DFT results

Ba2Ag4AuZn3 in P-4m2 by r2SCAN → 450 nm reflectance 69 %, 550 nm reflectance 73 %, 633 nm reflectance 66 %, 650 nm reflectance 65 %
ZrTi7N8 in Fm-3m by r2SCAN → 450 nm reflectance 18 %, 550 nm reflectance 73 %, 633 nm reflectance 87 %, 650 nm reflectance 88 %
RhInSn2 in Cmcm by r2SCAN → 450 nm reflectance 55 %, 550 nm reflectance 58 %, 633 nm reflectance 60 %, 650 nm reflectance 60 %
Sc3IrB7 in Cmcm by r2SCAN → 450 nm reflectance 40 %, 550 nm reflectance 44 %, 633 nm reflectance 42 %, 650 nm reflectance 41 %